Simulation summary

Compound; Symmetry; Method; Result
BiOF; Pbcm, #57; r2SCAN+D4; heat of formation -1.99 eV atom⁻¹
Pa2CF; R-3m, #166; r2SCAN+rVV10; K0 135 GPa